DFT results

Ta2TiW5 (Pmm2) by hybrid DFT (HSE06) => volume 17 Å³ per atom
NbMo2Pt (Ama2) by DFT-PBEsol => volume 16 Å³ per atom
Pt2Pd (I4/mmm) by HISS => volume 15 Å³ per atom
Ba2SrNSb (P4/mmm) by DFT-PBEsol => volume 30 Å³ per atom